First-principles data

orthorhombic Al2GaBN4 (#38) was studied in MACE-MPA-0+D3(BJ) (machine-learned potential) (remark: without LO-TO splitting), where its highest-frequency Γ mode without LO–TO splitting equals 1118 cm⁻¹.
Al4P3N (P-43m) was studied in PBE+D3 (remark: without LO-TO splitting), where its highest-frequency Γ mode without LO–TO splitting equals 514 cm⁻¹.
InGaAl2Se6 (Cm) was studied in MACE-MPA-0 (machine-learned potential) (remark: without LO-TO splitting), where its highest-frequency Γ mode without LO–TO splitting equals 386 cm⁻¹.
Within SevenNet-l3i5 (machine-learned potential), cubic InCr3N4 (#221) (remark: not the ground state; without LO-TO splitting) is found to have a highest-frequency Γ mode without LO–TO splitting of 589 cm⁻¹.
Within PBE, hexagonal close-packed rhenium (under uniaxial strain of -0.8% in the [1-100] direction) (remark: without LO-TO splitting) is found to have a highest-frequency Γ mode without LO–TO splitting of 118 cm⁻¹.
Within PBE, an atomically thin sheet of WSSe (remark: without LO-TO splitting) is found to have a highest-frequency Γ mode without LO–TO splitting of 408 cm⁻¹.
orthorhombic MoCoSi4 (#65) was studied in PBEsol (remark: without LO-TO splitting), where its highest-frequency Γ mode without LO–TO splitting equals 423 cm⁻¹.
Within PBE, B2 TiRu (#221) (remark: without LO-TO splitting) is found to have a highest-frequency Γ mode without LO–TO splitting of 220 cm⁻¹.
trigonal ZnMg2O3 (#164) (under uniaxial strain of -1.2% in the [0001] direction) was studied in PBE (remark: without LO-TO splitting), where its highest-frequency Γ mode without LO–TO splitting equals 604 cm⁻¹.
Within MEAM (force field), B2 nickel monoaluminide (at 4.5 GPa) (remark: without LO-TO splitting) is found to have a highest-frequency Γ mode without LO–TO splitting of 320 cm⁻¹.
trigonal In2PSb (#156) was studied in LDA (remark: without LO-TO splitting), where its highest-frequency Γ mode without LO–TO splitting equals 303 cm⁻¹.
Within SevenNet-l3i5 (machine-learned potential), rhombohedral AgNi (#166) (under uniaxial strain of +0.5% in the [0001] direction) (remark: without LO-TO splitting) is found to have a highest-frequency Γ mode without LO–TO splitting of 225 cm⁻¹.